Calculated properties

At the r²SCAN level, Rb2BiMoO4(PO4) (Ibca) shows an electric field gradient V_zz at P of 1.51 ×10²¹ V/m² and a quadrupole asymmetry parameter for phosphorus of 0.28. At the r2SCAN+U+rVV10 level, CrCl3·6H2O (C2/c) shows an electric field gradient V_zz at Cr of 0.69 ×10²¹ V/m², a quadrupole asymmetry parameter for chromium of 0.96, a Cr quadrupolar coupling constant C_Q (absolute value) of 2.50 MHz and a highest Cr NQR frequency of 1.43 MHz. According to r²SCAN, Y3CoGa5 (P-62m) has an electric field gradient V_zz at Y of -4.29 ×10²¹ V/m², a quadrupole asymmetry parameter for yttrium of 0.08, an electric field gradient V_zz at Co of 2.53 ×10²¹ V/m², a quadrupole asymmetry parameter for cobalt of 0.00, a Co quadrupolar coupling constant C_Q (absolute value) of 25.7 MHz and a highest Co NQR frequency of 5.50 MHz. According to r²SCAN, YPdAg2 (Cmcm) has an electric field gradient V_zz at Y of 5.57 ×10²¹ V/m², a quadrupole asymmetry parameter for yttrium of 0.34, an electric field gradient V_zz at Pd of 10.9 ×10²¹ V/m², a quadrupole asymmetry parameter for palladium of 0.35, a Pd quadrupolar coupling constant C_Q (absolute value) of 174 MHz and a highest Pd NQR frequency of 51.0 MHz. According to r2SCAN+rVV10, Ba8GaN2 (C2/m) has an electric field gradient V_zz at Ga of 2.35 ×10²¹ V/m², a quadrupole asymmetry parameter for gallium of 0.21, a Ga quadrupolar coupling constant C_Q (absolute value) of 9.70 MHz, a highest Ga NQR frequency of 4.89 MHz, an electric field gradient V_zz at N of -0.42 ×10²¹ V/m² and a quadrupole asymmetry parameter for nitrogen of 0.72. At the r2SCAN+rVV10 level, KYTe2 (R-3m) shows an electric field gradient V_zz at K of -0.86 ×10²¹ V/m², a quadrupole asymmetry parameter for potassium of 0.00, a K quadrupolar coupling constant C_Q (absolute value) of 1.26 MHz, a highest K NQR frequency of 0.630 MHz, an electric field gradient V_zz at Y of 0.042 ×10²¹ V/m² and a quadrupole asymmetry parameter for yttrium of 0.00. According to r²SCAN, CsRbGa2As2O7 (Imm2) has an electric field gradient V_zz at As of -24.4 ×10²¹ V/m², a quadrupole asymmetry parameter for arsenic of 0.07, an As quadrupolar coupling constant C_Q (absolute value) of 184 MHz and a highest As NQR frequency of 92.0 MHz. At the r²SCAN level, NbVCo2 (P4/mmm) shows an electric field gradient V_zz at Nb of -0.35 ×10²¹ V/m², a quadrupole asymmetry parameter for niobium of 0.00, a Nb quadrupolar coupling constant C_Q (absolute value) of 2.69 MHz, a highest Nb NQR frequency of 0.448 MHz, an electric field gradient V_zz at V of -0.17 ×10²¹ V/m² and a quadrupole asymmetry parameter for vanadium of 0.00. According to r²SCAN, Cs8HfMo6O24 (C2/m) has an electric field gradient V_zz at Hf of -7.55 ×10²¹ V/m², a quadrupole asymmetry parameter for hafnium of 0.73, a Hf quadrupolar coupling constant C_Q (absolute value) of 615 MHz and a highest Hf NQR frequency of 124 MHz. At the r²SCAN level, K3BiF6 (P2_1/c) shows an electric field gradient V_zz at Bi of 4.98 ×10²¹ V/m², a quadrupole asymmetry parameter for bismuth of 0.40, a Bi quadrupolar coupling constant C_Q (absolute value) of 50.8 MHz and a highest Bi NQR frequency of 8.36 MHz. At the r²SCAN level, WMnAs2 (Pmn2_1) shows an electric field gradient V_zz at W of 12.8 ×10²¹ V/m², a quadrupole asymmetry parameter for tungsten of 0.56, an electric field gradient V_zz at Mn of 1.41 ×10²¹ V/m², a quadrupole asymmetry parameter for manganese of 0.16, a Mn quadrupolar coupling constant C_Q (absolute value) of 11.3 MHz and a highest Mn NQR frequency of 3.36 MHz. According to r2SCAN+rVV10, Y6BiTe5 (C2/m) has an electric field gradient V_zz at Bi of 1.61 ×10²¹ V/m², a quadrupole asymmetry parameter for bismuth of 0.33, a Bi quadrupolar coupling constant C_Q (absolute value) of 16.5 MHz and a highest Bi NQR frequency of 2.72 MHz. At the r2SCAN+U level, CsInNpF6 (P312) shows an electric field gradient V_zz at Cs of 3.03 ×10²¹ V/m², a quadrupole asymmetry parameter for cesium of 0.00, a Cs quadrupolar coupling constant C_Q (absolute value) of 0.251 MHz, a highest Cs NQR frequency of 0.054 MHz, an electric field gradient V_zz at In of 2.76 ×10²¹ V/m² and a quadrupole asymmetry parameter for indium of 0.00. At the r²SCAN level, SrZnIn3 (I4mm) shows an electric field gradient V_zz at Sr of 2.06 ×10²¹ V/m², a quadrupole asymmetry parameter for strontium of 0.00, a Sr quadrupolar coupling constant C_Q (absolute value) of 15.2 MHz, a highest Sr NQR frequency of 2.54 MHz, an electric field gradient V_zz at Zn of -2.28 ×10²¹ V/m² and a quadrupole asymmetry parameter for zinc of 0.00. According to r²SCAN, Sr2NiH4 (Pmmn) has an electric field gradient V_zz at Sr of 1.08 ×10²¹ V/m², a quadrupole asymmetry parameter for strontium of 0.79, a Sr quadrupolar coupling constant C_Q (absolute value) of 7.95 MHz, a highest Sr NQR frequency of 1.26 MHz, an electric field gradient V_zz at Ni of 0.92 ×10²¹ V/m² and a quadrupole asymmetry parameter for nickel of 0.98. According to r²SCAN, CaLaAgS3 (Pnma) has an electric field gradient V_zz at Ag of 1.09 ×10²¹ V/m², a quadrupole asymmetry parameter for silver of 0.69, an electric field gradient V_zz at Ca of 1.68 ×10²¹ V/m², a quadrupole asymmetry parameter for calcium of 0.55, a Ca quadrupolar coupling constant C_Q (absolute value) of 1.65 MHz and a highest Ca NQR frequency of 0.343 MHz. According to r2SCAN+rVV10, SnGeTe3 (P-31m) has an electric field gradient V_zz at Te of 35.4 ×10²¹ V/m² and a quadrupole asymmetry parameter for tellurium of 0.54. At the r²SCAN level, PbSi7P10 (P1) shows an electric field gradient V_zz at Pb of 47.5 ×10²¹ V/m² and a quadrupole asymmetry parameter for lead of 0.48. At the r²SCAN level, YCuGa2 (Cmcm) shows an electric field gradient V_zz at Y of 3.23 ×10²¹ V/m², a quadrupole asymmetry parameter for yttrium of 0.03, an electric field gradient V_zz at Cu of 0.63 ×10²¹ V/m², a quadrupole asymmetry parameter for copper of 0.47, a Cu quadrupolar coupling constant C_Q (absolute value) of 3.36 MHz and a highest Cu NQR frequency of 1.74 MHz. According to r²SCAN, Sc3FeAl3Si2 (P-62m) has an electric field gradient V_zz at Al of -2.21 ×10²¹ V/m², a quadrupole asymmetry parameter for aluminum of 0.48, an Al quadrupolar coupling constant C_Q (absolute value) of 7.82 MHz, a highest Al NQR frequency of 2.25 MHz, an electric field gradient V_zz at Si of -1.89 ×10²¹ V/m² and a quadrupole asymmetry parameter for silicon of 0.00. According to r2SCAN+U, BaFe(SeO4)2 (P-1) has an electric field gradient V_zz at Se of -0.77 ×10²¹ V/m² and a quadrupole asymmetry parameter for selenium of 0.98. According to r2SCAN+rVV10, gallium antimonide (R-3m) has an electric field gradient V_zz at Ga of -5.51 ×10²¹ V/m², a quadrupole asymmetry parameter for gallium of 0.00, a Ga quadrupolar coupling constant C_Q (absolute value) of 22.8 MHz, a highest Ga NQR frequency of 11.4 MHz, an electric field gradient V_zz at Sb of 23.1 ×10²¹ V/m² and a quadrupole asymmetry parameter for antimony of 0.00. At the r2SCAN+U level, Mg2FeSbO6 (R3) shows an electric field gradient V_zz at Fe of 1.73 ×10²¹ V/m², a quadrupole asymmetry parameter for iron of 0.02, an electric field gradient V_zz at Sb of 1.57 ×10²¹ V/m², a quadrupole asymmetry parameter for antimony of 0.01, a Sb quadrupolar coupling constant C_Q (absolute value) of 20.7 MHz and a highest Sb NQR frequency of 6.20 MHz. At the r²SCAN level, La2TiP2N6 (R-3m) shows an electric field gradient V_zz at La of 14.1 ×10²¹ V/m², a quadrupole asymmetry parameter for lanthanum of 0.00, a La quadrupolar coupling constant C_Q (absolute value) of 70.1 MHz, a highest La NQR frequency of 15.0 MHz, an electric field gradient V_zz at Ti of 0.117 ×10²¹ V/m² and a quadrupole asymmetry parameter for titanium of 0.00. At the r²SCAN level, TiNbMnCo (P4mm) shows an electric field gradient V_zz at Ti of 0.19 ×10²¹ V/m², a quadrupole asymmetry parameter for titanium of 0.00, a Ti quadrupolar coupling constant C_Q (absolute value) of 1.13 MHz, a highest Ti NQR frequency of 0.241 MHz, an electric field gradient V_zz at Nb of 2.48 ×10²¹ V/m² and a quadrupole asymmetry parameter for niobium of 0.00. According to r²SCAN, LaInGe (Cmcm) has an electric field gradient V_zz at La of 5.80 ×10²¹ V/m², a quadrupole asymmetry parameter for lanthanum of 0.77, a La quadrupolar coupling constant C_Q (absolute value) of 28.9 MHz, a highest La NQR frequency of 5.80 MHz, an electric field gradient V_zz at In of 13.9 ×10²¹ V/m² and a quadrupole asymmetry parameter for indium of 0.30. At the r2SCAN+rVV10 level, C5H4N2O7U (P2_1/c) shows an electric field gradient V_zz at U of 89.9 ×10²¹ V/m² and a quadrupole asymmetry parameter for uranium of 0.34. At the r2SCAN+rVV10 level, BaGa2Te4 (I422) shows an electric field gradient V_zz at Ba of 2.74 ×10²¹ V/m², a quadrupole asymmetry parameter for barium of 0.00, a Ba quadrupolar coupling constant C_Q (absolute value) of 15.6 MHz, a highest Ba NQR frequency of 7.82 MHz, an electric field gradient V_zz at Ga of 0.86 ×10²¹ V/m² and a quadrupole asymmetry parameter for gallium of 0.20. According to r2SCAN+rVV10, FrRb2Au3P2 (R-3m) has an electric field gradient V_zz at Fr of -20.1 ×10²¹ V/m², a quadrupole asymmetry parameter for francium of 0.00, an electric field gradient V_zz at Rb of 0.70 ×10²¹ V/m², a quadrupole asymmetry parameter for rubidium of 0.00, a Rb quadrupolar coupling constant C_Q (absolute value) of 2.27 MHz and a highest Rb NQR frequency of 1.13 MHz. According to r²SCAN, Ca3Au2Zn2As4 (P-3m1) has an electric field gradient V_zz at Zn of -1.46 ×10²¹ V/m², a quadrupole asymmetry parameter for zinc of 0.00, a Zn quadrupolar coupling constant C_Q (absolute value) of 4.30 MHz and a highest Zn NQR frequency of 1.29 MHz. According to r²SCAN, Mg11Ag4Zn9 (Cmmm) has an electric field gradient V_zz at Ag of 2.88 ×10²¹ V/m² and a quadrupole asymmetry parameter for silver of 0.78. At the r2SCAN+rVV10 level, NbOBr3 (P-421m) shows an electric field gradient V_zz at Nb of -21.3 ×10²¹ V/m², a quadrupole asymmetry parameter for niobium of 0.18, a Nb quadrupolar coupling constant C_Q (absolute value) of 165 MHz, a highest Nb NQR frequency of 27.4 MHz, an electric field gradient V_zz at O of -1.67 ×10²¹ V/m² and a quadrupole asymmetry parameter for oxygen of 0.32.